{"formula": "Al₂Au₃", "sg": "Pnma", "case": "indium-on-gold substitution (next to 6 Al and 4 Au), 1 out of 24", "xc": "r²SCAN+SOC", "density of states within about 0.4 eV of the Fermi energy [states/eV per atom]": 0.214}